At the DFT-HSE06 level, In4P3As (No. 215) (keeping the In4P3Sb lattice) shows a calculated direct band gap of 0.811 eV. At the DFT-PBEsol level, AlB3P2As2 (Cmm2) shows a calculated direct band gap of 0.433 eV. In the lab, Sn3N4 (γ, spinel, Fd-3m) shows a band gap of 1.55 eV. At the LDA (VWN) level, beta-Sn3N4 (remark: doubtful: the gap is so narrow that the bands may be crossed or inverted) shows a calculated direct band gap of 0.087 eV. At the HSEsol level, Sn3S5Se (P31m) shows a calculated direct band gap of 2.230 eV.